formula	system	functional	remark	result
clean C54-TiSi₂(001)	reaction MoO2Cl2 → MoO2Cl* + Cl* at a full inhibitor layer of butylphosphonic acid (bound by BuPO3H2 → PC4H10O3* + H*; 3.8 per nm²), less one molecule per cell,, 1.57 nm² slab cell, gas phase at 10 Pa	transition-state theory on optB88-vdW//r²SCAN+rVV10	not checked against measurements; from a constrained structure, not a true saddle; no saddle was found; the slab has a lower form; with estimated vibrations	log10 of the reaction probability at 400 °C 0.0
amorphous HfO2 with 6.7 OH per nm²	reaction OH* + toluidine → C7H8N* + H2O (toluidine = p-toluidine), 1.19 nm² cell, gas at 10 Pa	transition-state theory on HSE06-D3(BJ)//r²SCAN+rVV10	r2SCAN+rVV10 missed its lab check on sticking probabilities; one patch of a glass that a learned potential made	log10 of the reaction probability at 250 °C -4.5